Computed values

Sr2TiSnO6 [I4/m], +1% biaxial strain in the (001) plane, other dimensions held by GGA-PBEsol -> theoretical smallest direct gap 2.926 eV
Pt3Au [Pm-3m, cubic], on the lattice of Ni3Au by EAM (force field) (remark: without LO-TO splitting) -> top optical phonon 223 cm-1
K5CuSb2 [R-3m, rhombohedral], +2.4% biaxial strain in the (0001) plane by r2SCAN+D3(BJ)-ATM -> lowest optical phonon at the zone centre (negative if imaginary) 35.92 cm⁻¹, mean electronic relative permittivity 5.815, long-wavelength refractive index (mean over directions) 2.411
RuAu4 [R-3m, rhombohedral], +1.5% biaxial strain in the (0001) plane by GGA-PBE -> volume 17.3 Å³/atom